Formula	Space group	System	Method	Remark	²⁹Si isotropic hf coupling (A_xx + A_yy + A_zz)/3 [MHz]	²⁹Si dipolar hyperfine coupling T (A∥ = a_iso + 2T) [MHz]
4H-SiC	-	O-Mg pair (O_i–Mg_Si), 4H polytype, charge -1, spin 1/2, on the quasi-cubic site of Si, about Cs symmetry, nucleus: Si with 4 C at 1.81 to 1.88 Å, 1.81 Å from the atom with the most spin, mean of 2 alike	r2SCAN on HSE06 geometries	the isotropic part lacks core polarization	33.2	0.92
diamond cubic Si	Fd-3m	Ga on Si's site next to interstitial Mn, charge 0, spin 2, about Cs symmetry, nucleus: Si with 4 Si at 2.33 to 2.36 Å, 4.82 Å from the atom with the most spin, mean of 2 alike	r2SCAN on HSE06 geometries	the isotropic part lacks core polarization	-6.09	-1.02